## lautite (CuAsS) in Pnma
PBE results
density of electronic states g(E) within roughly 0.4 eV on either side of the Fermi level: 0.097 states/eV per atom

## GeSiN2O in #4, (100) in-plane biaxial strain of +2%
GW (G0W0 from PBE) results
theoretical direct gap Eg,dir: 5.401 eV